First-principles data

DFT (r2SCAN) gives BaCu$_6$As$_2$ [P4/mmm] an elastic constant C$_{11}$ of 154 GPa, an elastic constant C$_{12}$ of 15.4 GPa, an elastic constant C$_{13}$ of 60.8 GPa, an elastic constant C$_{33}$ of 105 GPa, an elastic constant C$_{44}$ of 38.7 GPa and an elastic constant C$_{66}$ of 6.9 GPa.

DFT (r2SCAN) gives CuMgScS$_3$ [P2$_1$/m] an elastic constant C$_{46}$ of 9.5 GPa.

DFT (r2SCAN) predicts that CaSn(PO$_4$)$_2$ [P-3] has an elastic constant C$_{15}$ of 6.3 GPa.

DFT (r2SCAN) gives La$_6$Ag$_2$Au [P-3m1] an elastic constant C$_{11}$ of 64.1 GPa, an elastic constant C$_{12}$ of 37.9 GPa, an elastic constant C$_{13}$ of 28.8 GPa, an elastic constant C$_{33}$ of 79.1 GPa, an elastic constant C$_{44}$ of 15.5 GPa and an elastic constant C$_{14}$ of -1.0 GPa.

DFT (r2SCAN) predicts that FeRu6Al5 [Cmmm] has an elastic constant C$_{44}$ of 144 GPa, an elastic constant C$_{55}$ of 146 GPa and an elastic constant C$_{66}$ of 101 GPa.

DFT (r2SCAN) gives YSc3Pt4 [P4/mmm] an elastic constant C$_{11}$ of 199 GPa, an elastic constant C$_{12}$ of 110 GPa, an elastic constant C$_{13}$ of 116 GPa, an elastic constant C$_{33}$ of 198 GPa, an elastic constant C$_{44}$ of 33.1 GPa and an elastic constant C$_{66}$ of 37.5 GPa.

DFT (r2SCAN) gives Tm2Si2O7 [C2/m] an elastic constant C$_{11}$ of 331 GPa, an elastic constant C$_{12}$ of 98.2 GPa, an elastic constant C$_{13}$ of 119 GPa, an elastic constant C$_{22}$ of 218 GPa, an elastic constant C$_{23}$ of 132 GPa and an elastic constant C$_{33}$ of 226 GPa.

r²SCAN+rVV10 predicts that C4H10DyN3O12 [P-1] has an elastic constant C$_{44}$ of 11.6 GPa, an elastic constant C$_{55}$ of 9.3 GPa, an elastic constant C$_{66}$ of 11.0 GPa, an elastic constant C$_{14}$ of -6.2 GPa, an elastic constant C$_{15}$ of -8.9 GPa and an elastic constant C$_{16}$ of 2.7 GPa.

DFT (r2SCAN) predicts that Y$_2$Mo$_2$Ge$_2$C [C2/m] has an elastic constant C$_{44}$ of 105 GPa, an elastic constant C$_{55}$ of 72.9 GPa, an elastic constant C$_{66}$ of 73.2 GPa, an elastic constant C$_{15}$ of 26.8 GPa, an elastic constant C$_{25}$ of 1.6 GPa and an elastic constant C$_{35}$ of -4.9 GPa.

r²SCAN+U gives LaCoB$_5$O$_{10}$ [P2$_1$/c] an elastic constant C$_{11}$ of 220 GPa, an elastic constant C$_{12}$ of 105 GPa, an elastic constant C$_{13}$ of 135 GPa, an elastic constant C$_{22}$ of 277 GPa, an elastic constant C$_{23}$ of 118 GPa and an elastic constant C$_{33}$ of 251 GPa.

DFT (r2SCAN) gives Ni$_6$ZnAl [P4/mmm] an elastic constant C$_{11}$ of 257 GPa, an elastic constant C$_{12}$ of 169 GPa, an elastic constant C$_{13}$ of 167 GPa, an elastic constant C$_{33}$ of 259 GPa, an elastic constant C$_{44}$ of 141 GPa and an elastic constant C$_{66}$ of 141 GPa.

DFT (r2SCAN) gives SrCa$_2$V$_2$O$_8$ [R-3] an elastic constant C$_{11}$ of 141 GPa, an elastic constant C$_{12}$ of 75.6 GPa, an elastic constant C$_{13}$ of 65.5 GPa, an elastic constant C$_{33}$ of 200 GPa, an elastic constant C$_{44}$ of 52.2 GPa and an elastic constant C$_{14}$ of -11.6 GPa.

DFT (r2SCAN) gives ScTi$_2$Pt$_2$In$_3$ [Amm2] an elastic constant C$_{11}$ of 156 GPa, an elastic constant C$_{12}$ of 85.1 GPa, an elastic constant C$_{13}$ of 89.4 GPa, an elastic constant C$_{22}$ of 207 GPa, an elastic constant C$_{23}$ of 100 GPa and an elastic constant C$_{33}$ of 204 GPa.

r²SCAN+rVV10 gives La$_3$InTe$_6$ [Cmc2$_1$] an elastic constant C$_{44}$ of 14.2 GPa, an elastic constant C$_{55}$ of 16.3 GPa and an elastic constant C$_{66}$ of 16.2 GPa.

DFT (r2SCAN) predicts that V$_3$Sb$_2$ [C2/m] has an elastic constant C$_{44}$ of 77.2 GPa, an elastic constant C$_{55}$ of 64.6 GPa, an elastic constant C$_{66}$ of 64.9 GPa, an elastic constant C$_{15}$ of 9.7 GPa, an elastic constant C$_{25}$ of -4.8 GPa and an elastic constant C$_{35}$ of 9.5 GPa.

DFT (r2SCAN) gives LaGaSi [Pmma] an elastic constant C$_{11}$ of 145 GPa, an elastic constant C$_{12}$ of 40.6 GPa, an elastic constant C$_{13}$ of 50.9 GPa, an elastic constant C$_{22}$ of 122 GPa, an elastic constant C$_{23}$ of 53.2 GPa and an elastic constant C$_{33}$ of 180 GPa.

DFT (r2SCAN) gives LaMg$_4$Zn$_8$ [I4/mmm] an elastic constant C$_{11}$ of 138 GPa, an elastic constant C$_{12}$ of 19.6 GPa, an elastic constant C$_{13}$ of 41.5 GPa, an elastic constant C$_{33}$ of 140 GPa, an elastic constant C$_{44}$ of 55.3 GPa and an elastic constant C$_{66}$ of 35.3 GPa.

r²SCAN+rVV10 gives C$_{14}$H$_{12}$Cl$_2$O$_2$ [P-1] an elastic constant C$_{44}$ of 6.5 GPa, an elastic constant C$_{55}$ of 4.4 GPa, an elastic constant C$_{66}$ of 9.6 GPa, an elastic constant C$_{14}$ of -1.0 GPa, an elastic constant C$_{15}$ of -0.7 GPa and an elastic constant C$_{16}$ of 0.7 GPa.

r²SCAN+rVV10 predicts that Rb3K2TlBr6 [C2/m] has an elastic constant C$_{11}$ of 40.4 GPa, an elastic constant C$_{12}$ of 5.0 GPa, an elastic constant C$_{13}$ of 6.5 GPa, an elastic constant C$_{22}$ of 27.5 GPa, an elastic constant C$_{23}$ of 19.4 GPa and an elastic constant C$_{33}$ of 26.4 GPa.

DFT (r2SCAN) gives SrLaZnIn [F-43m] an elastic constant C$_{11}$ of 63.5 GPa, an elastic constant C$_{12}$ of 28.5 GPa and an elastic constant C$_{44}$ of 29.1 GPa.

r²SCAN+U gives MgNiPt$_2$O$_6$ [Cmmm] an elastic constant C$_{44}$ of 34.2 GPa, an elastic constant C$_{55}$ of 65.9 GPa and an elastic constant C$_{66}$ of 106 GPa.

r²SCAN+rVV10 predicts that C$_{30}$H$_{22}$N$_8$O$_2$ [P-1] has an elastic constant C$_{11}$ of 20.5 GPa, an elastic constant C$_{12}$ of 11.1 GPa, an elastic constant C$_{13}$ of 11.0 GPa, an elastic constant C$_{22}$ of 18.8 GPa, an elastic constant C$_{23}$ of 13.1 GPa and an elastic constant C$_{33}$ of 32.3 GPa.

DFT (r2SCAN) predicts that KH$_2$PO$_4$ [P-1] has an elastic constant C$_{24}$ of 1.9 GPa, an elastic constant C$_{25}$ of 0.0 GPa, an elastic constant C$_{26}$ of 7.4 GPa, an elastic constant C$_{34}$ of 3.3 GPa, an elastic constant C$_{35}$ of 2.8 GPa and an elastic constant C$_{36}$ of -1.5 GPa.

r²SCAN+rVV10 predicts that SrIn$_2$Se$_4$ [I422] has an elastic constant C$_{11}$ of 49.7 GPa, an elastic constant C$_{12}$ of 21.7 GPa, an elastic constant C$_{13}$ of 17.4 GPa, an elastic constant C$_{33}$ of 95.7 GPa, an elastic constant C$_{44}$ of 18.1 GPa and an elastic constant C$_{66}$ of 17.8 GPa.